Simulation summary

Task: estimate the rev-vdW-DF2 result for the decomposition of surface-bound CCHCH2CHC to surface-bound CCHCHCHC and hydrogen adatom on Ir(111) (remark: not checked against measurements).
Answer: reaction energy (each species adsorbed separately) 0.12 eV

Task: estimate the HSE06-D3(BJ)//r²SCAN+rVV10 result for the reaction C3H7* → H* + C3H6(g) (β-hydride elimination; the group's β H atom goes to the Si atom that bore the alkyl) at the two atoms of one dimer (Si-C3H7 and Si-H) on otherwise uncovered silicon (001) surface with 2×1 periodicity (A = 2.36 nm² per surface cell) (remark: not checked against measurements).
Answer: reaction energy (to the separated products) 1.77 eV

Q: What does r²SCAN+rVV10 give for the reaction Mo(MeCp)(CO)2(NO) → O* + C8H7MoNO2* (Mo(MeCp)(CO)2(NO) = dicarbonyl(methylcyclopentadienyl)(nitrosyl)molybdenum) on bare (110) face of tungsten (A = 1.13 nm² per cell) (remark: not checked against measurements)?
A: The reaction energy (from the separated reactants to the adsorbed products) is -11.29 eV.

Task: estimate the r²SCAN+rVV10//rev-vdW-DF2 result for the reaction CH3O* → CH3* + O* on Al-terminated θ-CuAl2(001) (remark: not checked against measurements).
Answer: reaction energy (each species adsorbed separately) -1.40 eV

Task: estimate the r²SCAN+rVV10 result for the etch step *MoF4 + *F → MoF5(g) (the Mo is an adatom, and takes F from the terrace) on Mo(110) with 8.0 F per nm² on its terrace (1.12 nm² cell) (remark: not checked against measurements; the open-shell product is less sure).
Answer: reaction energy (to the separated products) 4.58 eV and desorption energy of the gaseous product (from its lowest adsorbed form found) 4.07 eV

Task: estimate the optB88-vdW//r²SCAN+rVV10 result for the reaction N-H* + MoO2Br2 → N-MoO2Br* + HBr at a full inhibitor layer of acetylacetone (enol) (bound by Hacac + NH2* → C5H7O2* + NH3; 3.4 per nm²) on a-Si3N4 with an areal density of 4.3 per nm² for NH2 and 4.3 per nm² for NH (A = 1.16 nm² per cell) (remark: not checked against measurements; its edge-sharing tetrahedra may be unusually reactive; one patch of a glass that a learned potential made; other bonds change too; the separated products may be too high; the slab has a lower form).
Answer: reaction energy (from the separated reactants to the separated products) 0.89 eV

Q: What does RPBE//rev-vdW-DF2 give for the bond scission of adsorbed Ta(CH3)2 that gives Ta(CH3)* and CH3* on the Si-terminated (10-12) surface of TaSi2 (remark: this method puts whole depositions too far uphill)?
A: The reaction energy (each species adsorbed separately) is -0.54 eV.

Q: What does r²SCAN+rVV10//rev-vdW-DF2 give for CH2NH2(a) → CH2(a) + NH2(a), CoSi(100), Co/Si termination (remark: not checked against measurements; the energy of spin polarization is rev-vdW-DF2's; the slab's lower magnetic state isn't used)?
A: The reaction energy (each species adsorbed separately) is -0.35 eV.

Task: estimate the optB88-vdW//rev-vdW-DF2 result for Rh(PF3)3(a) → Rh(PF3)2(a) + PF3(a), RhAl(110), Al/Rh termination (remark: this method puts whole depositions too far uphill).
Answer: reaction energy (each species adsorbed separately) -0.73 eV

Q: What does optB88-vdW//rev-vdW-DF2 give for HfCl2* → HfCl* + Cl* on Hf/N-terminated HfN(100) (remark: this method puts whole depositions too far uphill; the program warned about an electronic state)?
A: The reaction energy (each species adsorbed separately) is 0.91 eV.

Task: estimate the r²SCAN+rVV10//rev-vdW-DF2 result for the dissociation of adsorbed CH3NH into adsorbed CH3 and NH on the Si-terminated C54 TiSi2(111) surface (remark: not checked against measurements).
Answer: reaction energy (each species adsorbed separately) -0.31 eV

Task: estimate the RPBE//rev-vdW-DF2 result for the reaction Ru(CH2CHCHCH2)* → Ru(CH2CHCCH2)* + H* on Ru(10-15) (remark: this method puts whole depositions too far uphill).
Answer: reaction energy (each species adsorbed separately) 0.24 eV

Task: estimate the rev-vdW-DF2//r²SCAN+rVV10 result for the reaction Ge-H* + Si2H6 → Ge-SiH2(SiH3)* + H2 on hydrogen-passivated Si0.5Ge0.5(100)-(2×1) surface with a single H on every dimer atom (A = 1.22 nm² per cell) (remark: not checked against measurements; one random arrangement of the alloy).
Answer: reaction energy (from the separated reactants to the adsorbed products) -0.53 eV, reaction energy (from the separated reactants to the separated products) -0.50 eV and desorption energy of the gaseous product 0.03 eV

Q: What does optB88-vdW//r²SCAN+rVV10 give for the reaction Hf(NMe2)4 → C8H23HfN4* + H* (by C-H scission; Hf(NMe2)4 = tetrakis(dimethylamido)hafnium) on clean (111) face of CoSi2 exposing a Si-Co-Si triple layer (A = 1.10 nm² per cell) (remark: not checked against measurements)?
A: The reaction energy (from the separated reactants to the adsorbed products) is -2.18 eV.

Task: estimate the RPBE//rev-vdW-DF2 result for the reaction CH3NCH2* → CH2NCH2* + H* on Cu(111) (remark: not checked against measurements).
Answer: reaction energy (each species adsorbed separately) 0.92 eV

Task: estimate the rev-vdW-DF2 result for the surface reaction AlH(N(CH3)3)(ads) → Al(N(CH3)3)(ads) + H(ads) on NiAl(110) with Al/Ni termination (remark: this method puts whole depositions too far uphill).
Answer: reaction energy (each species adsorbed separately) -0.01 eV

Q: What does RPBE//rev-vdW-DF2 give for the reaction Rh(acac)2* + O* → Rh(acac)* + CH3C(O)2CHC(CH3)O* on Rh(211) (acac: acetylacetonate) (remark: this method puts whole depositions too far uphill)?
A: The reaction energy (each species adsorbed separately) is 1.02 eV.

Q: What does rev-vdW-DF2 give for the reaction Me-amd* → CH3NC(CH3)NCH2* + H* on Al/Ir-terminated IrAl(110) (Me-amd: N,N'-dimethylacetamidinate) (remark: not checked against measurements)?
A: The reaction energy (each species adsorbed separately) is -0.42 eV.

Q: What does r²SCAN+rVV10 give for the reaction H* + H* → H2(g) (recombinative desorption) at neighbouring atoms of two dimers in one row (Si-H and Si-H) on otherwise clean Si(001)-2×1 in which one Sn atom replaces the first atom's dimer partner (A = 2.36 nm² per surface cell) (remark: not checked against measurements)?
A: The reaction energy (to the separated products) is 1.89 eV, the reaction energy (to the adsorbed products, before desorption) is 1.81 eV and the desorption energy of the gaseous product is 0.07 eV.

Task: estimate the r²SCAN+rVV10 result for the reaction [C2H3O2]* + Zr(NMe2)4 → NMe2* + [C2H3O2]Zr(NMe2)3* (Zr(NMe2)4 = tetrakis(dimethylamido)zirconium) at a full inhibitor layer of acetic acid (bound by AcOH → C2H3O2* + ½ H2; 5.6 per nm²) on clean TiN (100) facet (A = 1.78 nm² per cell) (remark: not checked against measurements).
Answer: reaction energy (from the separated reactants to the adsorbed products) 0.32 eV

Q: What does r²SCAN+rVV10 give for the reaction O-H* + Hf(NO3)4 → O-Hf(NO3)3* + HNO3 on a-Al2O3 with a surface OH coverage of 7.2 per nm² (A = 1.11 nm² per cell) (remark: not checked against measurements; one patch of a glass that a learned potential made; other bonds change too; the slab has a lower form)?
A: The reaction energy (from the separated reactants to the adsorbed products) is -1.38 eV, the reaction energy (from the separated reactants to the separated products) is -0.69 eV and the desorption energy of the gaseous product is 0.68 eV.

Task: estimate the optB88-vdW//r²SCAN+rVV10 result for the reaction O-H* + HfCp(NMe2)3 → O-Hf(C5H5)(NMe2)2* + HNMe2 (HfCp(NMe2)3 = (cyclopentadienyl)tris(dimethylamido)hafnium) on amorphous SiO2 with 4.1 OH per nm² (1.45 nm² cell) (remark: not checked against measurements; one patch of a glass that a learned potential made; the slab has a lower form).
Answer: reaction energy (from the separated reactants to the adsorbed products) -2.23 eV, reaction energy (from the separated reactants to the separated products) -1.95 eV and desorption energy of the gaseous product 0.28 eV

Task: estimate the r²SCAN+rVV10//rev-vdW-DF2 result for the reaction MoOCl4* + SiCl3* → MoOCl3* + SiCl4* on Si-terminated hexagonal MoSi2(10-11) (remark: this method puts whole depositions too far uphill).
Answer: reaction energy (each species adsorbed separately) 0.18 eV

Q: What does r²SCAN+rVV10//rev-vdW-DF2 give for the reaction CN* → C* + N* on Si-terminated tetragonal WSi2(112) (remark: not checked against measurements; the surface itself rearranges)?
A: The reaction energy (each species adsorbed separately) is -0.22 eV.